DFT results

* Al substitution for Si at the (112)[1-10] symmetric tilt GB in C11b-type WSi2, one solute per 0.82 nm² of GB, occupying the most loosely packed Si site: r²SCAN (remark: not checked against measurements) E_seg relative to a substitutional site in bulk WSi2 (negative if bound) -0.05 eV